| Crystal | Symmetry | Method | Atomic volume [Å³/atom] |
|---|---|---|---|
| Ti13O15 | Pm-3n | r2SCAN | 10 |